Calculated properties

Crystal & Space group & System & Method & Remark & Substitution energy [eV] \\
\hline
rhombohedral Al$_{2}$Co$_{2}$Ti & No. 160 & Au at the Co position (next to 6 Al and 6 Co), substituted fraction x = 1/14 & DFT-r2SCAN & doubtful: it includes the strain energy of another functional's geometry & -0.14 \\